We ran HSE06 (partly with r2SCAN force constants) + T-matrix and Boltzmann transport on interstitial Fe in monoclinic ZrO2 (P21/c) (charge +3, 3 unpaired electrons, no free-carrier scattering, 1e20 defects/cm³, averaged over directions) (remark: the same calculation in r2SCAN missed its lab check on dopants that give free carriers; the defect's scattering is probably a little low; leaves out scattering by the defect's spin or reorientation; the host's anharmonic force constants fit less well than usual) and found that its reduction of the lattice thermal conductivity at 300 K is 18 % and its added thermal resistivity at 300 K is 20 m K/kW.
When an arsenic interstitial defect (Asᵢ) in monoclinic hafnium dioxide (P2₁/c) (defect charge +3, conc. 1E20 cm-3, w/o free-carrier scattering, directional avg.) is calculated with PBEsol (partly with r2SCAN force constants) + T-matrix and Boltzmann transport (remark: the same calculation in r2SCAN missed its lab check on dopants that give free carriers; the defect's scattering is probably a little low; the host's anharmonic force constants fit less well than usual), the reduction of the lattice thermal conductivity at 300 K is 28 % and the added thermal resistivity at 300 K is 29 m K/kW.
We ran PBEsol (partly with r2SCAN force constants) + T-matrix and Boltzmann transport on a palladium interstitial defect (Pdᵢ) in elemental silicon (Si) (electrically neutral, 1x10^20 defects/cc) (remark: the same calculation in r2SCAN missed its lab check; rough, as an atom is too loosely held to be harmonic) and found that its reduction of the lattice thermal conductivity at 300 K is 61 % and its added thermal resistivity at 300 K is 12 m K/kW.
We ran r2SCAN + T-matrix and Boltzmann transport on an iodine dopant on a carbon site (I_C) in zinc-blende carborundum (1×10²⁰ cm⁻³ of defects in the +1 charge state, neglecting phonon-carrier scattering) (remark: this method missed its lab check on dopants that give free carriers; the defect's scattering is probably a little low; may not be converged in the phonon mesh) and found that its reduction of the lattice thermal conductivity at 300 K is 64 % and its added thermal resistivity at 300 K is 3.6 m K/kW.
We ran r2SCAN + T-matrix and Boltzmann transport on interstitial Al in MgO (Fm-3m) (charge +1, no free-carrier scattering, 1e20 defects/cm³) (remark: this method missed its lab check on dopants that give free carriers; the defect's scattering is probably a little low) and found that its reduction of the lattice thermal conductivity at 300 K is 44 % and its added thermal resistivity at 300 K is 15 m K/kW.
When a zirconium dopant on an aluminum site (Zr_Al) in aluminium nitride (AlN) (orientation-averaged, defect charge -1, spin moment 2 μB, concentration 1·10²⁰ cm⁻³, neglecting scattering by free electrons and holes) is calculated with PBEsol (partly with r2SCAN force constants) + T-matrix and Boltzmann transport (remark: the same calculation in r2SCAN missed its lab check on dopants that give free carriers; the defect's scattering is probably a little low; leaves out scattering by the defect's spin or reorientation; from a small supercell, whose images affect the defect strongly), the reduction of the lattice thermal conductivity at 300 K is 67 % and the added thermal resistivity at 300 K is 6.4 m K/kW.
We ran PBEsol (partly with r2SCAN force constants) + T-matrix and Boltzmann transport on a cerium dopant on an indium site (Ce_In) in IGZO (ZnInGaO₄) (R3m) (ordered host, defect charge +1, defect density 1E20/cm³, carrier scattering of phonons omitted, direction-averaged) (remark: the same calculation in r2SCAN missed its lab check on dopants that give free carriers; the defect's scattering is probably a little low; the real, disordered material conducts heat much less well; probably a little high, from the phonon mesh) and found that its reduction of the lattice thermal conductivity at 300 K is 7.3 % and its added thermal resistivity at 300 K is 3.5 m K/kW.
We ran HSE06 (partly with r2SCAN force constants) + T-matrix and Boltzmann transport on a lithium dopant on an indium site (Li_In) in bixbyite indium sesquioxide (In site with C2 point symmetry, q = +1, N_unpaired = 1, no scattering by free carriers, 1×10²⁰ defects per cm³) (remark: the same calculation in r2SCAN missed its lab check on dopants that give free carriers; the defect's scattering is probably a little low; leaves out scattering by the defect's spin or reorientation; rough, as an atom is too loosely held to be harmonic) and found that its reduction of the lattice thermal conductivity at 300 K is 22 % and its added thermal resistivity at 300 K is 22 m K/kW.